{"compound": "CH3CH2I(ads) on Rh(111) (1.9 CH3C5H4/nm² preadsorbed)", "system": "periodic surface cell of 1.57 square nanometres", "method": "optB88-vdW//rev-vdW-DF2", "remark": "the same calculation in rev-vdW-DF2 missed its lab check on clean surfaces; the clean surface's cell may differ in width", "E_ads − E_ads(clean surface), positive if weaker [eV]": 0.14}
{"compound": "amorphous Ga-Zn-O with Ga:Zn = 5:1", "system": "O atom (neighbours Ga at 1.86 Å (which has 4 O), Ga at 1.91 Å (4 O), Ga at 2.06 Å (5 O); 1.6 Å from the defect) at an O vacancy (charge +2; the missing O was bonded to 2 Ga and 1 Zn; nearest metals Ga at 2.0 Å, Ga at 2.1 Å, Zn at 2.5 Å, Ga at 3.6 Å and Zn at 3.7 Å)", "method": "r²SCAN with a full core hole", "remark": "such values missed their lab check; a learned potential made the glass", "defect-induced shift of the same atom's O K-edge onset [eV]": 0.41, "O K-edge NEXAFS centroid shift referenced to the same atom without the defect [eV]": -0.27}
{"compound": "bixbyite In2O3", "space_group": "Ia-3", "system": "Mg on In's site next to N on O's site, charge +1, spin 1/2, on the In site with 6 O at a mean 2.19 Å, about C1 symmetry, nucleus: O with 1 N at 1.37 Å and 1 Mg at 2.12 Å, 1.37 Å from the atom with the most spin", "method": "hybrid DFT (HSE06)", "isotropic hyperfine parameter a for ¹⁷O [MHz]": -25.1, "anisotropic ¹⁷O hyperfine coupling constant b (A∥ = a + 2b) [MHz]": -41.9, "e²qQ/h for ¹⁷O [MHz]": -11.3, "nuclear quadrupole coupling asymmetry η": 0.64, "spin density integrated over the atom's Voronoi cell [electrons]": 0.233, "integrated s spin density inside the atomic PAW sphere [electrons]": 0.004}
{"compound": "glassy InGaZnO4", "system": "O atom (neighbours Ga at 1.86 Å (which has 3 O), Zn at 1.93 Å (4 O), In at 2.07 Å (6 O); 3.41 Å from the defect) at an O vacancy holding one H (charge 0; as H on metal; the missing O was bonded to 1 In, 1 Ga and 1 Zn; nearest metals Ga at 1.9 Å, Zn at 1.9 Å, In at 2.5 Å, Ga at 2.6 Å and In at 2.9 Å)", "method": "HSE06 on r²SCAN geometries", "remark": "not checked against measurements; a learned potential made the glass; it may ionize in a larger cell; this form is never the stable one in HSE06", "one-third of the trace of the ¹⁷O hyperfine tensor [MHz]": -27.8, "¹⁷O hyperfine coupling A_xx (smallest-magnitude principal value) [MHz]": -14.6, "intermediate-magnitude ¹⁷O A-tensor principal component [MHz]": -15.2, "principal ¹⁷O HFCC (largest in magnitude) [MHz]": -53.6}
{"compound": "monoclinic HfO2", "system": "C-W pair (C_{O}–W_{Hf}), charge state +2, at the O site coordinated by 3 Hf at 2.04–2.14 Å", "method": "DFT (r2SCAN)", "remark": "such values missed their lab check", "O 1s XPS binding energy shift from the pristine host (initial-state approximation, one atom 1.6 Å away from the defect center) [eV]": 2.78, "initial-state ΔE_B(O 1s), defective minus perfect crystal, for a single atom 2.2 Å from the defect centre (lower signed value of 2 site types there) [eV]": 0.71, "initial-state ΔE_B(O 1s) w.r.t. perfect crystal (one atom at r = 2.2 Å from defect center, higher-valued of 2 site types at this r) [eV]": 1.14, "O 1s XPS binding energy shift from the pristine host (initial-state approximation, one atom 2.3 Å away from the defect center) [eV]": 0.86, "O 1s XPS binding energy shift from the pristine host (initial-state approximation, one atom 2.8 Å away from the defect center) [eV]": 0.98, "O 1s XPS binding energy shift from the pristine host (initial-state approximation, one atom 2.9 Å away from the defect center) [eV]": 0.73}
{"compound": "GaN", "system": "F-Zn pair (F_{N}–Zn_{Ga}), charge state -1", "method": "DFT (r2SCAN)", "remark": "such values missed their lab check", "N 1s XPS binding energy shift from the pristine host (initial-state approximation, one atom 2.5 Å away from the defect center) [eV]": -0.95, "N 1s XPS binding energy shift from the pristine host (initial-state approximation, one atom 2.7 Å away from the defect center) [eV]": -0.67, "N 1s XPS binding energy shift from the pristine host (initial-state approximation, one atom 2.8 Å away from the defect center) [eV]": -0.61, "N 1s XPS binding energy shift from the pristine host (initial-state approximation, one atom 2.9 Å away from the defect center) [eV]": -0.42, "N 1s XPS binding energy shift from the pristine host (initial-state approximation, one atom 3.0 Å away from the defect center) [eV]": -0.44, "N 1s XPS binding energy shift from the pristine host (initial-state approximation, one atom 3.6 Å away from the defect center) [eV]": -0.27}
{"compound": "pristine Ni(111)", "system": "ordered monolayer of the carboxylic acid C11H5F17O2 (R-COOH → RCOO* + ½ H2, R = 1H,1H,2H,2H-perfluorodecyl), packing density 2.4 molecules/nm², 1 per supercell", "method": "optB88-vdW on rev-vdW-DF2 geometries", "remark": "not checked against measurements; uncertain by about 0.2 μB", "adsorption-induced change in the spin magnetic moment of the ferromagnetic slab [μB per molecule]": 0.2}
{"compound": "zinc-blende ZnS(110), one H2S per outermost Zn, one in three present as SH + H", "system": "etch step *Zn + *SH + HI(g) → *Zn-I + H2S(g) (HI turning SH into H2S), in-plane supercell area: 1.22 nm2", "method": "ωB97M-V//r²SCAN+rVV10", "remark": "not checked against measurements; includes a rearrangement after desorption", "desorption energy (E_des) of the gas-phase product [eV]": -0.55}